Computed values

Compound & Symmetry & System & Functional & avg. NN distance rNN [Å] & Vertical distance between the film's topmost and bottommost nuclei [Å] & Minimum interatomic distance [Å] \\
\hline
PdPtSi2 (010) & Pmn21, No. 31 & 16.6 Å thick & r2SCAN meta-GGA & 2.413 & 15.71 & 2.373 \\